DFT results

Within PBEsol, GaAuYMg [F-43m] is found to have a ΔHf of -0.66 eV/atom.
Within rev-vdW-DF2, CdPt2CaSr [Imm2] (remark: doubtful: it includes the strain energy of another functional's geometry) is found to have a ΔHf of -0.78 eV/atom.